{"compound": "rhombohedral ScGaO3", "space_group": "#161", "method": "DFT-PBEsol", "a [Å]": 5.166, "c [Å]": 13.72, "mass per unit volume [g/cm3]": 5.111, "average nearest-neighbour interatomic distance [Å]": 1.959, "shortest interatomic distance [Å]": 1.934}
{"compound": "hafnium disulfide", "system": "Br substitutional on S (Br_S) in a sheet, 1 in every 24 substituted", "method": "DFT-PBEsol", "a [Å]": 3.585, "thickness between the outermost atoms [Å]": 3.144, "average bond length at the dopant site (3 nearest neighbors) [Å]": 2.800, "change in the in-plane area per atom [%]": -0.253}